DFT results

## Al(dmap)(CH3) adsorbed on Al-terminated NiAl(100), dmap: 1-dimethylamino-2-propoxide
RPBE//rev-vdW-DF2 results
remark: the same calculation in rev-vdW-DF2 missed its lab check; some starts fell apart, so it may be short-lived
formation energy referenced to solid Al and gas-phase CH4, H2O, NH3 and H2: 4.41 eV

## CH2OH on CO-precovered Mo(110) (12.5 CO/nm²), in-plane cell area 1.12 nm²
optB88-vdW//rev-vdW-DF2 results
remark: the same calculation in rev-vdW-DF2 missed its lab check on clean surfaces
energy of formation from CH4(g), H2O(g) and H2(g): 1.70 eV
change in adsorption energy relative to the clean surface (positive = weaker binding): 1.22 eV

## adsorbed COOH on Ir(100)
RPBE//rev-vdW-DF2 results
remark: the same calculation in rev-vdW-DF2 missed its lab check
energy of formation from H2O(g), CH4(g) and H2(g): 1.65 eV

## SiCl2OH adsorbed on the Si-terminated Mo3Si(110) surface pre-covered by 11.8 O nm⁻², in-plane cell area 1.35 nm²
RPBE//rev-vdW-DF2 results
remark: the same calculation in rev-vdW-DF2 missed its lab check on clean surfaces; the surface itself rearranges; the layer rearranges into a lower form than its reference
formation energy ΔEf with respect to gaseous H2O, SiH4, HCl and H2: -1.53 eV
change in adsorption energy relative to the clean surface (positive = weaker binding): 1.04 eV

## CH3CH(CH2)CH3 adsorbate on the Al termination of θ-CuAl2(001) with an existing nitrogen adlayer of 8.2 atoms nm⁻², in-plane cell area 1.46 nm²
rev-vdW-DF2 results
remark: this method missed its lab check on clean surfaces; the surface itself rearranges; the layer rearranges into a higher form than its reference, and a lower one may exist; the layer has a lower arrangement that the search missed; the search may have missed a lower arrangement of the layer; may include a further rebuilding of the surface
E_form using CH4 gas and H2 gas as references: 1.89 eV
change in adsorption energy relative to the clean surface (positive = weaker binding): -0.08 eV

## Al(N(CH3)2)F bound to the Al termination of Ni2Al3(10-11)
rev-vdW-DF2 results
remark: this method missed its lab check
formation energy referenced to solid Al and gas-phase CH4, NH3, HF and H2: -1.43 eV

## interstitial H near the interface of Al2O3 on cation-terminated In0.5Ga0.5As(001), 0.6 Å into the amorphous Al2O3 from interface 1, the upper cation-terminated (001) face of In0.5Ga0.5As against Al2O3, bonded to 1 O at charge +1, bonded to 1 O at charge -1, Fermi level at the VBM of In0.5Ga0.5As, against H2 molecules
HSE06 hybrid DFT results
remark: one site in one model; includes a wider rearrangement of the stack; the H stays a proton, with its electrons on the stack's own atoms; not checked against measurements
E^f (q = -1): 1.71 eV

## CH2CC(ads) on CoSi2(110) with Co/Si termination
RPBE//rev-vdW-DF2 results
remark: the same calculation in rev-vdW-DF2 missed its lab check
E_form using CH4 gas and H2 gas as references: 4.93 eV

## interstitial H near the interface of SiO2 on relaxed Si0.25Ge0.75(001), 8.6 Å into the Si0.25Ge0.75 from interface 1, bonded to 1 Ge + 1 Si at charge +1, bonded to 1 Si at charge -1, Fermi level at the VBM of Si0.25Ge0.75, against H2 molecules
HSE06 hybrid DFT results
remark: one site in one model; not checked against measurements
E^f (q = +1): 1.15 eV
E^f (q = 0): 1.74 eV
E^f (q = -1): 1.85 eV

## SiH3 adsorbed on the Ru(0001) surface precovered with 5.9 × 10^14 Cl atoms/cm², in-plane cell area 1.02 nm²
r2SCAN+rVV10//rev-vdW-DF2 results
remark: the same calculation in rev-vdW-DF2 missed its lab check on clean surfaces
E_form using SiH4 gas and H2 gas as references: -2.00 eV
change in adsorption energy relative to the clean surface (positive = weaker binding): 0.98 eV

## SiHI2 adsorbed on Si-terminated PtSi(011) (axes b < a < c) precovered with 4.4 PF3 per nm², in-plane cell area 1.58 nm²
RPBE//rev-vdW-DF2 results
remark: the same calculation in rev-vdW-DF2 missed its lab check on clean surfaces; the layer rearranges into a lower form than its reference; an adsorbed state may be short-lived; the search may have missed a lower arrangement of the layer
energy of formation from HI(g), SiH4(g) and H2(g): -0.45 eV
change in adsorption energy relative to the clean surface (positive = weaker binding): 1.41 eV

## atomic Si adsorbed on Si-terminated tetragonal WSi2(112) precovered with 4.8 Cl per nm², in-plane cell area 1.24 nm²
rev-vdW-DF2 results
remark: this method missed its lab check on clean surfaces
E_form using SiH4 gas and H2 gas as references: -0.27 eV
change in adsorption energy relative to the clean surface (positive = weaker binding): -0.11 eV

## O_i near the SiO2/Si-strained Si0.75Ge0.25(001) interface, 1.8 Å into the Si0.75Ge0.25 from interface 1, bonded to 2 Si at charge 0, bonded to 2 Si at charge -2, Fermi level at the VBM of Si0.75Ge0.25, against O2 molecules
HSE06 hybrid DFT results
remark: one site in one model; its depth differs with its charge; not checked against measurements
E^f (q = -2): 1.07 eV

## interstitial O in amorphous InGaZnO4 of low density (5.53 g/cm³), at a site where it rests at charge 0 as a peroxide ion, with O bonded to Zn at 2.06 Å, Ga at 2.28 Å, In at 2.38 Å, and O bonded to Zn at 2.01 Å, In at 2.19 Å, Fermi level at the conduction band minimum, against ½O2
DD-PBE0 results
remark: a learned potential made the glass; not checked against measurements, and a related check on crystals missed; one site in one model
defect formation energy E^f[X^q] for q = 0: 0.79 eV
defect formation energy E^f[X^q] for q = -2: -1.90 eV

## adsorbed SiH3SiHSiH3 on iPr-amd-precovered (1.3 nm⁻²) Co/Si-terminated CoSi(100), 1.56 nm² cell, iPr-amd: N,N'-diisopropylacetamidinate
rev-vdW-DF2 results
remark: this method missed its lab check on clean surfaces
E_form using SiH4 gas and H2 gas as references: -2.63 eV

## O interstitial near the amorphous HfO2/amorphous InGaZnO4 interface, 0.8 Å into the amorphous HfO2 from interface 2, bonded to 1 Hf + 1 In + 1 O at charge 0, bonded to 3 Hf + 1 In at charge -2, Fermi level at the VBM of amorphous InGaZnO4, against O2 molecules
r2SCAN meta-GGA results
remark: one site in one model; not checked against measurements
E^f (q = 0): 0.65 eV
E^f (q = -1): 1.95 eV